DFT results

CuFeS$_2$ (I$\bar{4}$2d, #122); r2SCANh; E$_g$ (r2SCANh) 1.31 eV; E$_g$,dir − E$_g$ (r2SCANh) 0.17 eV [expt.: band gap = 0.53 eV (chalcopyrite)]
LiCrSnSe4 (P2/m); r2SCANh; E$_g$ (r2SCANh) 1.17 eV; E$_g$,dir − E$_g$ (r2SCANh) 0.44 eV
TlCrGeS$_4$ (P2/m, #10); r2SCANh; E$_g$ (r2SCANh) 0.74 eV; E$_g$,dir − E$_g$ (r2SCANh) 0.32 eV
Ca$_2$Fe$_2$N$_3$ (C2/m, #12); r2SCANh; E$_g$ (r2SCANh) 1.36 eV; E$_g$,dir − E$_g$ (r2SCANh) 0.23 eV